DFT results

Calculations on a Zn atom (neighbours O at 1.90, 1.92, 2.00 and 2.19 Å; nearest metal Ga at 3.06 Å; 2.63 Å from the defect) at interstitial H (charge +1; as a hydroxyl; nearest metals Zn at 2.4 Å, Ga at 2.5 Å, Zn at 2.6 Å, Ga at 2.6 Å and Zn at 2.8 Å) in amorphous Ga-Zn oxide (Ga:Zn = 1:5) with DFT (r2SCAN) (remark: such values missed their lab check; a learned potential made the glass) yield a nuclear quadrupole coupling constant C_Q of ⁶⁷Zn of 26.4 MHz and a ηQ of 0.68.
With HSE06 on r2SCAN geometries, we obtain for a Zn atom (bonded to 4 O; 2.03 Å from the defect) at an O vacancy (charge +2; the missing O was bonded to 1 Ga and 3 Zn; nearest metals Zn at 2.0 Å, Zn at 2.1 Å, Zn at 2.1 Å, Ga at 2.5 Å and Zn at 3.2 Å) in amorphous oxide with a metal composition of In:Ga:Zn = 1:3:6 (remark: such values missed their lab check; a learned potential made the glass) a nuclear quadrupole coupling constant C_Q of ⁶⁷Zn of 20.7 MHz.
With HSE06 on r2SCAN geometries, we obtain for a Zn atom (neighbours O at 1.90, 1.92 and 2.12 Å; H at 1.73 Å; nearest metal In at 2.77 Å; 1.73 Å from the defect) at an O vacancy holding one H (charge -1; as H on metal; the missing O was bonded to 1 In and 3 Zn; nearest metals Zn at 1.7 Å, Zn at 1.9 Å, In at 2.1 Å, Zn at 2.6 Å and Zn at 2.9 Å) in amorphous In-Zn oxide (In:Zn = 1:5) (remark: such values missed their lab check; a learned potential made the glass; it may ionize in a larger cell; metals trap two of the electrons, and in HSE06 such forms are almost never as stable as charge +1) a nuclear quadrupole coupling constant C_Q of ⁶⁷Zn of -27.7 MHz and a ηQ of 0.62.
Calculations on a Zn atom (bonded to 4 O; 3.34 Å from the defect) at an O vacancy (charge +2; the missing O was bonded to 4 Zn; nearest metals Zn at 2.2 Å, Zn at 2.6 Å, Zn at 2.8 Å, Ga at 3.1 Å and Zn at 3.3 Å) in a-GaZnO (Ga:Zn = 1:2) with LAK on r2SCAN geometries (remark: such values missed their lab check; a learned potential made the glass; includes a lasting rearrangement of the glass) yield a nuclear quadrupole coupling constant C_Q of ⁶⁷Zn of 18.4 MHz.
With LAK on r2SCAN geometries, we obtain for a Zn atom (bonded to 4 O; 3.77 Å from the defect) at an O vacancy holding two H (charge +2; as one H on metal and a hydroxyl; the missing O was bonded to 4 Zn; nearest metals Zn at 1.9 Å, Zn at 1.9 Å, Zn at 2.1 Å, Zn at 3.2 Å and Zn at 3.4 Å) in a-InZnO (In:Zn = 1:3) (remark: such values missed their lab check; a learned potential made the glass; the sign means little, as η is near 1) a nuclear quadrupole coupling constant C_Q of ⁶⁷Zn of -10.3 MHz.
With DFT (r2SCAN), we obtain for a Zn atom (bonded to 4 O; to 5 O without the defect; 2.45 Å from the defect) at an O vacancy holding two H (charge +2; as one H on metal and a hydroxyl; the missing O was bonded to 3 In and 1 Zn; nearest metals In at 2.1 Å, In at 2.1 Å, Zn at 2.5 Å, In at 2.6 Å and Zn at 3.2 Å) in amorphous oxide with a metal composition of In:Ga:Zn = 2:1:3 (remark: such values missed their lab check; a learned potential made the glass) a nuclear quadrupole coupling constant C_Q of ⁶⁷Zn of 19.0 MHz and a ηQ of 0.25.